Simulation summary

Ba₂LaTaO₆ (space group C2/m, monoclinic) by r2SCAN (remark: without LO-TO splitting) => highest zone-center phonon 784 cm⁻¹
TiTa2Mo (space group P4/mmm) by PBEsol => bulk modulus 186 GPa
MgYPdGa (space group F-43m, cubic) by r2SCAN => lowest optical phonon at the zone centre (negative if imaginary) 79.13 cm⁻¹, electrons' mean free path at 300 K 3.330 nm
NaLiCdO2 (space group P3m1), +1.5% biaxial strain in the (11-20) plane by TM => energy relative to the unstrained cell 1.313 meV/atom, mean in-plane stress, positive in tension 1.749 GPa
W₂Co₃Cu (space group R-3m, rhombohedral) by HSE06 => spin polarisation near the Fermi level -10.18 %, largest spin moment on one atom 2.179 μB
Cs₂Ca₂PAs (space group P4mm, tetragonal) by HSE06 => computed band gap 2.33 eV
Cs₂KRbAu₄Se₄ (space group Imm2, orthorhombic) by DSH => computed band gap 3.46 eV
TiNb₂Ni₂Ru (space group I4/mmm, tetragonal) by r2SCAN => density 8.747 g/cm³, mean distance to the nearest neighbour 2.626 Å, lattice constant a 4.042 Å, lattice constant c 21.02 Å, mean distance from Ru to its 14 nearest neighbours 2.823 Å, mean distance from Ni to its 14 nearest neighbours 2.858 Å